LDA gives Co2Ni2Cu (space group R3m) (+0.75% biaxial strain in the (0001) plane) a net magnetic moment μ of 0.86 μB/atom.
WC gives LiCNi$_3$ (space group No. 221) (with the lattice vectors of MgCNi$_3$) a net magnetic moment μ of 0.00 μB/atom.
WC predicts that a nanosheet of VSnS$_4$ (strained +2% along both in-plane axes) has a net magnetic moment μ of 0.11 μB/atom.
r2SCAN gives Li$_3$Fe$_4$NiO$_8$ (space group No. 12) a net magnetic moment μ of 0.44 μB/atom.